DFT results

compound & system & method & remark & result \\
\hline
Ge(100)-(2×1), with one Cl on each dimer atom & etch step (*Ge)2(*GeCl)GeCl + Cl2(g) → (*Ge)(*GeCl)GeCl2 + *GeCl (Cl2 breaking the Ge-Ge back bond), 1.28 nm² cell & RPBE//r²SCAN+rVV10 & not checked against measurements & adsorption energy before reaction (negative if bound) 0.12 eV; reaction energy (from the separated reactants to the product) -0.23 eV \\
H-terminated Si(111) with one H per top-layer Si atom & etch step (*Si)3SiI + I(g) → (*Si)2SiI2 + *Si• (I• breaking the Si-Si back bond), 1.15 nm² surface cell & RPBE//r²SCAN+rVV10 & not checked against measurements; without the halogen atom's spin-orbit coupling & adsorption energy before reaction (negative if bound) -0.23 eV \\